Si on Ga's site with added H near the interface of Al2O3 on cation-terminated In0.5Ga0.5As(001), 3.7 Å from interface 1 into the In0.5Ga0.5As, whose upper (001) face is cation-terminated and abuts Al2O3 | HSE06 (remark: one site in one model) | total spin magnetic moment (q = +1) 1 Bohr magnetons | Hirshfeld spin population of the most spin-polarized atom, As, charge state +1 0.50 Bohr magnetons
H-decorated O vacancy near the interface of amorphous HfO2 on amorphous SiO2, 2.7 Å into the a-HfO2 from interface 1 | HSE06 (remark: one site in one model) | total spin magnetic moment (q = +1) 0.00 Bohr magnetons | shortest interatomic distance from the H atom to a bonded neighbour, Hf, charge state +1 2.018 Å | intrinsic atomic orbital (IAO) partial charge of H in charge state +1 -0.35 e
one Br atom on free-standing graphene with a divacancy whose 4 rim atoms are replaced by N and O in turn, atom at the site where it lands | rev-vdW-DF2 on r2SCAN+rVV10 geometries | total m_spin 0.82 Bohr magnetons
an Al vacancy near the interface of pseudomorphic Al0.5Ga0.5N on GaN(0001), 4.1 Å into the Al0.5Ga0.5N from interface 1, the Ga face, (0001), of GaN against Al0.5Ga0.5N, at a site bonded to 4 N | HSE06 (remark: one site in one model; the defect moves or rebonds away from this site) | total spin magnetic moment (q = +3) 0.00 Bohr magnetons | shortest N–N internuclear distance across the vacancy with defect charge q = +3 1.26 Å
an extra Ni atom in amorphous SiOₓ with x = 1.75, charge +1, mean over cells' lowest sites | r2SCAN (remark: the glass is a bond-switching model) | N↑ − N↓ 1 Bohr magnetons
one N atom on free-standing graphene with one O_4V_2 centre (a divacancy whose 4 rim atoms are O), at the transition state for permeation | RPBE-D3(0) on r2SCAN+rVV10 geometries (remark: bonds of the sheet break open; the spin state depends on the k-mesh) | total m_spin 0.00 Bohr magnetons
(V_N + F) near the interface of polar-oriented Al0.25Ga0.75N with overlying Si3N4, 1.4 Å deep in Al0.25Ga0.75N, measured from interface 1, its cation face (0001) adjoining Si3N4 | HSE06 (remark: one site in one model) | total spin magnetic moment (q = 0) 0.00 Bohr magnetons | shortest interatomic distance from the F atom to a bonded neighbour, Ga, charge state 0 1.901 Å | intrinsic atomic orbital (IAO) partial charge of F in charge state 0 -0.46 e
one O2 molecule on free-standing graphene with a divacancy whose 4 rim atoms are replaced by N, in its physisorption well | rev-vdW-DF2 on r2SCAN+rVV10 geometries (remark: the molecule can also react with the sheet) | total m_spin 2 Bohr magnetons
interfacial As dangling bond backed by three Ga, with F added, in HfO2/GaAs(110), depth 1.1 Å in GaAs, interface 2 = lower (110) GaAs face meeting HfO2 | HSE06 (remark: one site in one model; the passivant doesn't stay bonded at the defect; the defect moves or rebonds away from this site; its depth differs with its charge) | total spin magnetic moment (q = -1) 1 Bohr magnetons | shortest interatomic distance from the F atom to a bonded neighbour, Hf, charge state -1 2.074 Å | intrinsic atomic orbital (IAO) partial charge of F in charge state -1 -0.53 e | Hirshfeld spin population of the most spin-polarized atom, As, charge state -1 0.64 Bohr magnetons
substitutional Nb on the In site in freestanding InSe monolayer | HSE06 (remark: such sites, shapes and spins missed their lab check) | total magnetic moment (spin only) in charge state 0 2 Bohr magnetons | Nb–Se bond length to the nearest neighbor (q = 0) 2.53 Å | net atomic charge of Nb from Bader analysis, charge state 0 1.27 e | total magnetic moment (spin only) in charge state -1 3 Bohr magnetons | Nb–Se bond length to the nearest neighbor (q = -1) 2.55 Å | net atomic charge of Nb from Bader analysis, charge state -1 1.08 e
N replacing O near the interface of SiO2 on the polar Al0.25Ga0.75N surfaces, a-SiO2, 1.3 Å from interface 1 on metal-polar Al0.25Ga0.75N(0001), 1 Ga + 2 Si nearest neighbours | HSE06 (remark: one site in one model) | total spin magnetic moment (q = -1) 0.00 Bohr magnetons | shortest interatomic distance from the N atom to a bonded neighbour, Si, charge state -1 1.724 Å | intrinsic atomic orbital (IAO) partial charge of N in charge state -1 -1.07 e
V_O with 2 N substituting for 2 adjacent O, near the amorphous Al2O3/amorphous SiO2 interface, 1.2 Å into the a-Al2O3 from interface 1 | HSE06 (remark: one site in one model) | total spin magnetic moment (q = +1) 1 Bohr magnetons | Hirshfeld spin population of the most spin-polarized atom, N, charge state +1 0.75 Bohr magnetons
germanium vacancy (V_Ge) near the interface of SiO2 with (110)-oriented Si0.75Ge0.25 biaxially strained to match silicon, in the Si0.75Ge0.25, 4.8 Å away from interface 1, site bonded to 1 germanium and 3 silicon atoms | HSE06 (remark: one site in one model) | total spin magnetic moment (q = +1) 1 Bohr magnetons | shortest Si–Si internuclear distance across the vacancy with defect charge q = +1 2.72 Å | Hirshfeld spin population of the most spin-polarized atom, Ge, charge state +1 0.36 Bohr magnetons
V_Si defect in the near-interface region of SiO2-on-Si0.5Ge0.5(001) with Si0.5Ge0.5 pseudomorphically strained to Si, in the Si0.5Ge0.5, 2.2 Å away from interface 1, site bonded to 2 germanium and 2 silicon atoms | HSE06 (remark: one site in one model) | total spin magnetic moment (q = -1) 1 Bohr magnetons | minimum cross-vacancy Si-Ge distance, q = -1 2.57 Å | Hirshfeld spin population of the most spin-polarized atom, Si, charge state -1 0.25 Bohr magnetons
V_N carrying 2 extra H atoms near the Si3N4/Si(001) heterointerface, 3.7 Å into the a-Si3N4 from interface 1 | HSE06 (remark: one site in one model; the passivant doesn't stay bonded at the defect; the defect moves or rebonds away from this site) | total spin magnetic moment (q = +3) 0.00 Bohr magnetons
interstitial H in the Al2O3/Ge(001) interface region, 0.5 Å into the amorphous Al2O3 from interface 2, the lower (001) face of Ge against Al2O3, bonded to 1 O at charge +1, bonded to 1 O at charge -1 | HSE06 (remark: one site in one model) | total spin magnetic moment (q = 0) 1 Bohr magnetons | shortest interatomic distance from the H atom to a bonded neighbour, Ge, charge state 0 1.512 Å | intrinsic atomic orbital (IAO) partial charge of H in charge state 0 -0.04 e | Hirshfeld spin population of the most spin-polarized atom, Ge, charge state 0 0.42 Bohr magnetons
O vacancy near the amorphous ZrO2/amorphous SiO2 interface, site with 1 Si and 2 Zr neighbors in amorphous ZrO2, 0.6 Å away from interface 2 | HSE06 (remark: one site in one model; the defect moves or rebonds away from this site) | total spin magnetic moment (q = +2) 0.00 Bohr magnetons | minimum cross-vacancy Si-Zr distance, q = +2 3.42 Å
V_O–N pair near the amorphous Al2O3/1L MoS2 heterointerface, 1.5 Å into the a-Al2O3 from interface 1 | HSE06+D3(BJ) (remark: one site in one model; its depth differs with its charge) | total spin magnetic moment (q = +1) 0.00 Bohr magnetons | shortest interatomic distance from the N atom to a bonded neighbour, S, charge state +1 1.524 Å | intrinsic atomic orbital (IAO) partial charge of N in charge state +1 -0.99 e
Al-for-Sn substitution in suspended single-layer SnS with puckered (phosphorene-like) structure | HSE06 (remark: such sites, shapes and spins missed their lab check) | total magnetic moment (spin only) in charge state -1 0.0 Bohr magnetons | Al–S bond length to the nearest neighbor (q = -1) 2.24 Å | net atomic charge of Al from Bader analysis, charge state -1 2.32 e
O vacancy near the interface of ZrO2/SiO2 on Si(001), 0.8 Å inside a-SiO2, from interface 3, the second interface of SiO2 with ZrO2, site with 1 Si + 2 Zr neighbours | HSE06 (remark: one site in one model) | total spin magnetic moment (q = +2) 0.00 Bohr magnetons | shortest Zr–Zr internuclear distance across the vacancy with defect charge q = +2 3.53 Å
C vacancy near the nitrided SiO2/4H-SiC interfaces on both polar faces, 3.2 Å into the 4H-SiC from interface 2, the C face, (000-1), of 4H-SiC against nitrided SiO2, at a site bonded to 4 Si | HSE06 (remark: one site in one model; involves a charge that breaks a bond of the interface's own) | total spin magnetic moment (q = -2) 0.00 Bohr magnetons | shortest Si–Si internuclear distance across the vacancy with defect charge q = -2 2.53 Å
In on Si's site near the interface of pseudomorphic Si0.75Ge0.25 on Si(001), d = 2.0 Å into Si from interface 1, 4 bonded Si neighbours | HSE06 (remark: one site in one model) | total spin magnetic moment (q = 0) 1 Bohr magnetons | shortest interatomic distance from the In atom to a bonded neighbour, Si, charge state 0 2.514 Å | intrinsic atomic orbital (IAO) partial charge of In in charge state 0 -0.06 e | Hirshfeld spin population of the most spin-polarized atom, Si, charge state 0 0.10 Bohr magnetons
O vacancy complexed with added nitrogen near the interface of a GeO2 film with its Ge(001) substrate, 0.4 Å into the a-GeO2 from interface 1 | HSE06 (remark: one site in one model) | total spin magnetic moment (q = +1) 0.00 Bohr magnetons | shortest interatomic distance from the N atom to a bonded neighbour, Ge, charge state +1 1.833 Å | intrinsic atomic orbital (IAO) partial charge of N in charge state +1 -0.94 e
single H atom interacting with a perfect free-standing monolayer of 1H-MoS2, at the transition state for permeation | RPBE-D3(0) on r2SCAN+rVV10 geometries | total m_spin 1 Bohr magnetons